First-principles data

We ran hybrid DFT (HSE06) on WS3 [Pm-3m] and found that its computed band-gap energy is 0.00 eV.